First-principles data

[DD-PBE0 on HSE06 geometries] 3C-SiC (#216), silicon-site platinum, 3C polytype, charge -1, spin 3/2, about Td symmetry, nucleus: Si with 4 C at 1.85 to 1.90 Å, 3.1 Å from the atom with the most spin, mean of 12 alike (remark: the isotropic part lacks core polarization): ²⁹Si Fermi contact term = -0.24 MHz, A_dip(²⁹Si) (A∥ = A_iso + 2A_dip) = -0.21 MHz